ωB97M-V//ωB97X-D3(BJ) gives gaseous C2F6 (name: hexafluoroethane) (remark: the ion is at best metastable) a F 2p contribution to the orbital occupied by the extra electron in the strongly stretched anion of 41 %, a C 2p contribution to the orbital occupied by the extra electron in the strongly stretched anion of 39 %, a C 2s contribution to the orbital occupied by the extra electron in the strongly stretched anion of 12 %, a share of the extra electron's orbital in the much stretched anion that lies outside the free atoms' occupied shells of 7 % and a root-mean-square radius of the extra electron's orbital in the much stretched anion of 1.5 Å.